First-principles data

Compound	Space group	System	Theory	Remark	Result
ordered Ba2.5Ca0.5Mg2(101)	P4/mmm	4.2 Å film	r²SCAN	-	average nearest-neighbour interatomic distance 3.544 Å; z_max − z_min of the slab's atomic positions 3.734 Å; smallest interatomic separation 3.118 Å
Sc4PS4(110)	I4/m	17.3 Å film	r²SCAN	-	average nearest-neighbour interatomic distance 2.517 Å; z_max − z_min of the slab's atomic positions 17.12 Å; smallest interatomic separation 2.412 Å
U2Pt2In(100)	P42/mnm	3.7 Å film	PBEsol	-	average nearest-neighbour interatomic distance 2.624 Å; z_max − z_min of the slab's atomic positions 2.287 Å; smallest interatomic separation 2.328 Å
Ti2CoGa(110)	P4/mmm	9.8 Å film	r²SCAN	-	average nearest-neighbour interatomic distance 2.535 Å; z_max − z_min of the slab's atomic positions 7.971 Å; smallest interatomic separation 2.430 Å
ordered Cr3Sn0.75Si0.25	Fm-3	-	r²SCAN	doubtful	average nearest-neighbour interatomic distance 2.318 Å
MgLaCu2	-	(10-10) film, about 8 Å thick, with Ag for the outermost Cu	PBEsol	-	average nearest-neighbour interatomic distance 2.764 Å; thickness t measured between outermost atomic centres 6.650 Å; separation between a replacement atom and the closest atom in the rest of the thin film 2.715 Å
GaTaO4(010)	Pna21	13.9 Å film	r²SCAN	-	average nearest-neighbour interatomic distance 1.902 Å; z_max − z_min of the slab's atomic positions 13.74 Å; smallest interatomic separation 1.809 Å
Mg2CoSn	P63/mmc	(11-20) surface, 8.8 Å film	r²SCAN	-	average nearest-neighbour interatomic distance 2.639 Å; z_max − z_min of the slab's atomic positions 6.892 Å; smallest interatomic separation 2.440 Å
Zr6FeCo5	Cmmm	(010) surface, 6.7 Å film	r²SCAN	-	average nearest-neighbour interatomic distance 2.687 Å; z_max − z_min of the slab's atomic positions 4.557 Å; smallest interatomic separation 2.599 Å
Mo2Si3C5(010)	Imm2	15.3 Å film	r²SCAN	-	average nearest-neighbour interatomic distance 1.888 Å; z_max − z_min of the slab's atomic positions 14.21 Å; smallest interatomic separation 1.797 Å
CaPtGeSi2(100)	I4mm	12.8 Å film	r²SCAN	-	average nearest-neighbour interatomic distance 2.545 Å; z_max − z_min of the slab's atomic positions 10.97 Å; smallest interatomic separation 2.301 Å
SrCu	-	(11-20) film, about 8 Å thick, with Au for the outermost Cu	PBEsol	-	average nearest-neighbour interatomic distance 2.774 Å; thickness t measured between outermost atomic centres 6.520 Å; separation between a replacement atom and the closest atom in the rest of the thin film 2.533 Å
Ga2Sn2Bi	P4/mbm	(100) surface, 4.3 Å film	r²SCAN	-	average nearest-neighbour interatomic distance 2.956 Å; z_max − z_min of the slab's atomic positions 3.178 Å; smallest interatomic separation 2.942 Å
V2CGe(11-20)	R3m	8.8 Å film	r²SCAN	-	average nearest-neighbour interatomic distance 2.108 Å; z_max − z_min of the slab's atomic positions 7.595 Å; smallest interatomic separation 1.898 Å
Rh2Co3Ni	P3m1	(11-20) surface, 5.1 Å film	PBEsol	-	average nearest-neighbour interatomic distance 2.385 Å; z_max − z_min of the slab's atomic positions 3.969 Å; smallest interatomic separation 2.324 Å
Hf3GaN(110)	Cmcm	12.7 Å film	r²SCAN	-	average nearest-neighbour interatomic distance 2.301 Å; z_max − z_min of the slab's atomic positions 11.59 Å; smallest interatomic separation 2.050 Å
CaIr2GaSi	-	(100) film, about 8 Å thick (on the ordered crystal's own axes), with Eu for the outermost Ca	PBEsol	-	average nearest-neighbour interatomic distance 2.517 Å; thickness t measured between outermost atomic centres 6.340 Å; separation between a replacement atom and the closest atom in the rest of the thin film 3.077 Å
TaMoSi	Ima2	(010) surface, 12.0 Å film	r²SCAN	-	average nearest-neighbour interatomic distance 2.532 Å; z_max − z_min of the slab's atomic positions 10.49 Å; smallest interatomic separation 2.420 Å
Ta8Cr(110)	I4/mmm	13.8 Å film	r²SCAN	-	average nearest-neighbour interatomic distance 2.740 Å; z_max − z_min of the slab's atomic positions 11.44 Å; smallest interatomic separation 2.611 Å
Ta4FeRh	-	(101) film, about 8 Å thick, with Co for the outermost Fe	PBEsol	-	average nearest-neighbour interatomic distance 2.487 Å; thickness t measured between outermost atomic centres 6.251 Å; separation between a replacement atom and the closest atom in the rest of the thin film 2.409 Å
PdGaAl(100)	I4mm	6.7 Å film	r²SCAN	-	average nearest-neighbour interatomic distance 2.578 Å; z_max − z_min of the slab's atomic positions 5.296 Å; smallest interatomic separation 2.550 Å
GeO2(001)	C2/m	10.6 Å film	HSE06	-	average nearest-neighbour interatomic distance 1.852 Å; z_max − z_min of the slab's atomic positions 10.85 Å; smallest interatomic separation 1.798 Å
MgAgAs-type LuPtSb(110)	-	13.7 Å film	PBEsol	-	average nearest-neighbour interatomic distance 2.740 Å; z_max − z_min of the slab's atomic positions 11.71 Å; smallest interatomic separation 2.637 Å
Zr2Sn(001)	Pnma	4.6 Å film	r²SCAN	-	average nearest-neighbour interatomic distance 2.933 Å; z_max − z_min of the slab's atomic positions 3.554 Å; smallest interatomic separation 2.861 Å
Mo5Ag(100)	P2/m	8.0 Å film	r²SCAN	-	average nearest-neighbour interatomic distance 2.532 Å; z_max − z_min of the slab's atomic positions 6.640 Å; smallest interatomic separation 2.372 Å
HfTi2O(100)	Cmmm	6.9 Å film	r²SCAN	-	average nearest-neighbour interatomic distance 2.132 Å; z_max − z_min of the slab's atomic positions 4.923 Å; smallest interatomic separation 2.061 Å
Zr3C2(11-20)	R-3m	6.6 Å film	r²SCAN	-	average nearest-neighbour interatomic distance 2.168 Å; z_max − z_min of the slab's atomic positions 4.892 Å; smallest interatomic separation 2.097 Å
TiRhP(10-10)	P-62m	21.5 Å film	PBEsol	-	average nearest-neighbour interatomic distance 2.408 Å; z_max − z_min of the slab's atomic positions 20.23 Å; smallest interatomic separation 2.320 Å
ordered Mg0.25Cd0.5Zn0.25S(11-20)	R3m	8.0 Å film	HSE06	-	average nearest-neighbour interatomic distance 2.393 Å; z_max − z_min of the slab's atomic positions 6.641 Å; smallest interatomic separation 2.257 Å
ordered HgSe0.5Te0.5(100)	Pmn21	4.5 Å film	r²SCAN	-	average nearest-neighbour interatomic distance 2.649 Å; z_max − z_min of the slab's atomic positions 2.939 Å; smallest interatomic separation 2.592 Å
Cu2GeSSe2(100)	Cmc21	17.3 Å film	HSE06	-	average nearest-neighbour interatomic distance 2.301 Å; z_max − z_min of the slab's atomic positions 15.67 Å; smallest interatomic separation 2.255 Å
Ca2In3	Fdd2	(100) surface, 10.8 Å film	r²SCAN	-	average nearest-neighbour interatomic distance 3.062 Å; z_max − z_min of the slab's atomic positions 9.335 Å; smallest interatomic separation 2.924 Å